Simulation summary

We ran PBEsol on HSE06 geometries on Zn on Ga's site next to a vacancy of N in wurtzite GaN in P63mc (charge +1, spin 1/2, about Cs symmetry, nucleus: Ga with 4 N at 1.93 to 1.98 Å, 3.08 Å from the atom with the most spin, mean of 2 alike) (remark: this charge is never the stable one) and found that its nuclear quadrupole coupling constant (NQCC) of gallium-69 is 11.0 MHz and its spin-up minus spin-down electron count in the atom's Voronoi cell is 0.005 electrons.